First-principles data

oxidative addition reaction Pt(CH$_{3}$)$_{2}$(CO)$_{2}$ + NH$_{3}$ → PtH(CH$_{3}$)$_{2}$(NH$_{2}$)(CO)$_{2}$ in the gas phase / PBE0-D3(BJ)//ωB97X-D3(BJ) (remark: the same calculation in ωB97M-V missed its lab check on transition metals' reaction enthalpies) / ΔH of reaction at 298 K 161.8 kJ/mol
gas-phase reaction HfCpCl3 + HOSiH2OSiH2OH → Hf(OSiH2OSiH2OH)CpCl2 + HCl, second reactant: a molecular model of a pair of neighbouring silanols; surface modeled: silica / r2SCAN-D4//ωB97X-D3(BJ) (remark: not checked against measurements) / ΔH of reaction at 298 K -17.0 kJ/mol